Simulation summary

r²SCAN predicts that BaY<sub>3</sub>F<sub>11</sub> (space group P-1) has an atomic volume of 13.5 Å3/atom.

r2SCAN+U, with HSE06's ε∞ predicts that Gd<sub>3</sub>CuO<sub>6</sub> (space group P-1) has a highest phonon frequency at Γ with the non-analytical term correction of 673 cm^-1 and a static birefringence Δn(0) of 1.37.